First-principles data

Within GGA-PBEsol, monoclinic neptunium disilicide (#15) (+3% (010) biaxial strain) is found to have a maximum distance from Np to its first-shell neighbors of 3.127 angstrom and a (010) out-of-plane strain of -1.005 %.